DFT results

* monoclinic V-Au compound VAu5 (P2/m): PBEsol compression modulus 167 GPa
* tetragonal Ta-Zn compound TaZn (P4/mmm): HSE06 compression modulus 161 GPa
* tetragonal potassium magnesium hafnium telluride (K2MgHfTe4) (I-42m): PBEsol compression modulus 20 GPa
* tetragonal Sc-Pd-Ru compound Sc3Pd2Ru (P4/mmm): MACE-MPA-0 (machine-learned potential) compression modulus 114 GPa
* cubic potassium lanthanum ruthenium oxide (K2LaRuO6) (Fm-3m): PET-OMAD-S (machine-learned potential) compression modulus 107 GPa
* Sr2Y2CuAgSe6 (Amm2): MACE-MPA-0 (machine-learned potential) compression modulus 42 GPa
* tetragonal Ni-Cu-Zn compound NiCu2Zn (P4/mmm): PET-OMAD-S (machine-learned potential) compression modulus 158 GPa
* tetragonal Sc-Ir-Ag compound Sc3Ir2Ag (P4/mmm): PBEsol compression modulus 134 GPa
* monoclinic magnesium mercury oxide (Mg5HgO6) (C2/m): SevenNet-l3i5 (machine-learned potential) compression modulus 148 GPa
* hexagonal Ti2VC2Si (P63mc): PET-OMAD-S (machine-learned potential) compression modulus 193 GPa
* rhombohedral zinc scandium aluminum oxide (Zn2ScAl3O8) (R-3m): MACE-MPA-0 (machine-learned potential) compression modulus 180 GPa
* tetragonal ordered Ir3Si0.5Ge0.5 (I-42m): PBEsol compression modulus 322 GPa
* MoIr4Al5 (P4/mmm): MACE-MPA-0 (machine-learned potential) compression modulus 231 GPa
* TiFe3Al2 (P4/mmm): PET-OMat-S (machine-learned potential) compression modulus 160 GPa
* Co6ZnGaPb4 (P6/mmm): PET-OMat-S (machine-learned potential) compression modulus 93 GPa
* cubic potassium ruthenium bromide (K2RuBr6) (Fm-3m): SevenNet-l3i5 (machine-learned potential) compression modulus 12 GPa
* tetragonal PbLaO2Br (I4mm): PET-OMAD-S (machine-learned potential) compression modulus 37 GPa
* rhombohedral strontium palladium chloride (SrPdCl6) (R-3): PBEsol compression modulus 26 GPa
* triclinic LuAlBr2Cl4 (P1): rVV10 compression modulus 18 GPa
* tetragonal Hf-Zr-Pb compound HfZrPb (P4/nmm): PBEsol compression modulus 107 GPa
* orthorhombic V3C2N (Immm): HISS compression modulus 363 GPa
* monoclinic Ru-Pt-Cu-Al compound Ru2PtCuAl2 (C2): PBEsol compression modulus 219 GPa
* trigonal Hg3Ga3Te2SeI3 (P31m): LDA compression modulus 24 GPa
* monoclinic CuGaTeS (Cc): HSE12s compression modulus 62 GPa